Simulation summary

Compound  Space group  System  Functional  Remark  Result
Ti2Sn  I4/mmm  +1.2% shear strain between [001] and [100]  PET-OMAD-S (machine-learned potential)  -  energy relative to the unstrained cell 0.736 meV/atom; shear stress 1.086 GPa
Mg2P2Sr  P-3m1, no. 164  +2.4% strain along the [0001] axis, no transverse cell relaxation  PET-MAD-S 1.6+D3(BJ) (machine-learned potential)  -  energy relative to the unstrained cell 4.186 meV/atom; uniaxial stress, positive in tension 2.388 GPa
Cl6KLiPd  P312, no. 149  (11-20) plane strained biaxially by -0.8%  PBEsol  -  energy relative to the unstrained cell 0.243 meV/atom; mean in-plane stress, positive in tension -0.184 GPa
In4Al2P3Sb3  P3m1  +0.8% uniaxial strain along [11-20]  PBEsol  -  energy relative to the unstrained cell 0.286 meV/atom; uniaxial stress, positive in tension 0.504 GPa
Co4Ni  Immm, no. 71  (100)-plane biaxial strain: +2.4%, cell clamped out of plane  MEAM (force field)  -  energy relative to the unstrained cell 17.05 meV/atom; mean in-plane stress, positive in tension 9.731 GPa
Mg3N2  P63/mmc, no. 194  (0001) plane strained biaxially by +1%  optB88-vdW  -  energy relative to the unstrained cell 2.215 meV/atom; mean in-plane stress, positive in tension 2.657 GPa
ordered Sn0.5Si0.5O2  I-4, no. 82  (001) plane strained biaxially by +4.5%  rigid-ion Morse (force field)  doubtful: it relaxed to a cell whose proportions differ from the given one's by over 8%  energy relative to the unstrained cell 16.10 meV/atom; mean in-plane stress, positive in tension 2.537 GPa
K2LiNaSSe  Pmm2, no. 25  (100)-plane biaxial strain: +1%, cell clamped out of plane  r²SCAN  -  energy relative to the unstrained cell 0.984 meV/atom; mean in-plane stress, positive in tension 0.602 GPa
In3AlSe6  R3  +0.75% biaxial strain in the (0001) plane  SevenNet-0 (machine-learned potential)  -  energy relative to the unstrained cell 0.826 meV/atom; mean in-plane stress, positive in tension 0.715 GPa
epsilon1-Cu3Ge  Pmmn, no. 59  (010) plane strained biaxially by +2%  PET-OMAD-S (machine-learned potential)  -  energy relative to the unstrained cell 4.944 meV/atom; mean in-plane stress, positive in tension 3.210 GPa
ordered Sc0.5In0.5N  Pmmn, no. 59  -2% axial strain in the [001] direction  OFR2  -  energy relative to the unstrained cell 4.794 meV/atom; uniaxial stress, positive in tension -6.378 GPa
2H-AgAlO2  -  +3% axial strain in the [0001] direction  PET-OMAD-S (machine-learned potential)  -  energy relative to the unstrained cell 12.81 meV/atom; uniaxial stress, positive in tension 12.11 GPa
TiSiO4  Cmmm  +4.5% shear strain between [010] and [001]  PBEsol  -  energy relative to the unstrained cell 7.093 meV/atom; shear stress 5.519 GPa
Mg2Pb3S5  R-3m  +1% uniaxial strain along [1-100]  MACE-MPA-0 (machine-learned potential)  -  energy relative to the unstrained cell 0.388 meV/atom; uniaxial stress, positive in tension 0.534 GPa
BeGeK2Te4  I-4, no. 82  (001)-plane biaxial strain: +3%, cell clamped out of plane  PET-OMat-S (machine-learned potential)  -  energy relative to the unstrained cell 10.57 meV/atom; mean in-plane stress, positive in tension 1.488 GPa
1T-HfSe2  P-3m1, no. 164  +0.8% axial strain in the [1-100] direction  vdW-DF3-opt1  -  energy relative to the unstrained cell 0.543 meV/atom; uniaxial stress, positive in tension 0.899 GPa
AsIn7N2P4  R3m, no. 160  -0.75% axial strain in the [11-20] direction  HISS  -  energy relative to the unstrained cell 0.203 meV/atom; uniaxial stress, positive in tension -0.772 GPa
CaNa2SSnTe3  Cm, no. 8  (100)-plane biaxial strain: +3%, cell clamped out of plane  r²SCAN  -  energy relative to the unstrained cell 9.703 meV/atom; mean in-plane stress, positive in tension 1.320 GPa
AlGa3P2Sb2  R3m, no. 160  -2.4% axial strain in the [11-20] direction  r²SCAN  -  energy relative to the unstrained cell 4.204 meV/atom; uniaxial stress, positive in tension -2.438 GPa
GeIn2MgN4  I-42m, no. 121  (100) plane strained biaxially by -0.5%  MS1  -  energy relative to the unstrained cell 0.573 meV/atom; mean in-plane stress, positive in tension -0.993 GPa
AlGa4InSb6  P3m1, no. 156  -1.5% axial strain in the [11-20] direction  SOGGA  -  energy relative to the unstrained cell 1.401 meV/atom; uniaxial stress, positive in tension -1.069 GPa
epsilon-NTi2  -  +1.5% strain along the [110] axis, no transverse cell relaxation  PET-OMat-S (machine-learned potential)  -  energy relative to the unstrained cell 2.846 meV/atom; uniaxial stress, positive in tension 4.370 GPa
Br6K2LaRb  R3, no. 146  (0001) plane strained biaxially by -1%  r²SCAN  -  energy relative to the unstrained cell 0.480 meV/atom; mean in-plane stress, positive in tension -0.183 GPa
Ba2Br2MgS2  I4/mmm, no. 139  (100) plane strained biaxially by +2%  PBEsol  -  energy relative to the unstrained cell 5.414 meV/atom; mean in-plane stress, positive in tension 1.466 GPa
InN4ScY2  Cmmm, no. 65  (001) plane strained biaxially by +1.2%  TM  -  energy relative to the unstrained cell 3.972 meV/atom; mean in-plane stress, positive in tension 4.437 GPa
As2Ba3Br3PSr3  Cm, no. 8  (010)-plane biaxial strain: +3.6%, cell clamped out of plane  PBEsol  -  energy relative to the unstrained cell 17.05 meV/atom; mean in-plane stress, positive in tension 2.040 GPa
HgSe  Pnma, no. 62  (100) plane strained biaxially by -0.75%  r2SCAN+D3(BJ)  -  energy relative to the unstrained cell 0.615 meV/atom; mean in-plane stress, positive in tension -0.472 GPa
MnRuNiAl  F-43m  +2.25% uniaxial strain along [001], other dimensions held  SevenNet-0 (machine-learned potential)  -  energy relative to the unstrained cell 4.360 meV/atom; uniaxial stress, positive in tension 4.881 GPa
Mg2SiO4  Fd-3m  -2.4% biaxial strain in the (001) plane  r²SCAN  -  energy relative to the unstrained cell 13.86 meV/atom; mean in-plane stress, positive in tension -10.35 GPa
AlN  F-43m  +1.5% uniaxial strain along [001]  PBEsol  -  energy relative to the unstrained cell 1.313 meV/atom; uniaxial stress, positive in tension 2.786 GPa
Al2GaInN4  I-4, no. 82  (001)-plane biaxial strain: +3%, cell clamped out of plane  PBEsol  -  energy relative to the unstrained cell 23.74 meV/atom; mean in-plane stress, positive in tension 10.53 GPa
wurtzite CSi  -  -4.5% axial strain in the [0001] direction  PBEsol  -  energy relative to the unstrained cell 36.72 meV/atom; uniaxial stress, positive in tension -25.14 GPa